Computed values

Compound & Space group & System & Functional & Remark & Orientationally averaged specific residual resistivity (dilute limit) [μΩ cm per at.%] & a-axis residual resistivity per atomic percent in the dilute limit [μΩ cm per at.%] & c-axis residual resistivity per atomic percent in the dilute limit [μΩ cm per at.%] \\
\hline
Al3Nb (niobium trialuminide) & I4/mmm & nearest-neighbor Vac_Nb–N_i pair, D022 structure & r²SCAN + defect scattering theory & not checked against measurements; only the initial slope, as a whole at.% may add far less & 134 & 160 & 83.1 \\